optB88-vdW//r²SCAN+rVV10 predicts that the reaction RuO4 → RuO4* (with its Ru=O added across a bond of the surface's Si, which opens) on dried amorphous SiO2, with strained, exposed Si and 1.4 free OH per nm² (1.45 nm² cell) (remark: not checked against measurements; one patch of a glass that a learned potential made; the slab has a lower form) has a reaction energy before product desorption, relative to the separated reactants of -0.93 eV.
HSE06 on r²SCAN geometries predicts that an additional copper atom in the amorphous Hf2Si2O5N2 matrix (charge state 0, averaged over the lowest-energy site in each cell) (remark: not checked against measurements; a learned potential made the glass; charge or spin leaves the guest in some cells) has an insertion energy relative to an isolated Cu atom of -1.13 eV.